According to DFT-r2SCAN, monoclinic Gd2Si2O7 (C2/m, no. 12) (under biaxial strain of +1.5% in the (100) plane, other dimensions fixed) (remark: without LO-TO splitting) has a highest-frequency Γ mode without LO–TO splitting of 1055 1/cm.
At the vdW-DF2 level, Zr3TiP2Se4 (Pm) shows a cell volume per atom of 23.9 Å^3/atom.
According to DFT-HSE06, orthorhombic LaGe5 (Immm, no. 71) has a DOS within ~0.4 eV of EF of 0.340 states/eV per atom.
At the DFT-HSE06 level, tetragonal AlMn3Cr2 (P4/mmm, no. 123) (under 10 GPa pressure) (remark: without LO-TO splitting) shows a highest-frequency Γ mode without LO–TO splitting of 458 1/cm.